DFT results

AcLaS4, (010) film, about 8 Å thick (on the ordered crystal's own axes), with Y for the outermost Ac / HISS / theoretical band gap: 2.66 eV
tetragonal Rb2TeBr4I2 (space group No. 87) / DFT (PBEsol) / lowest Γ-point phonon frequency excluding acoustic modes (imaginary reported as negative): 22.19 cm⁻¹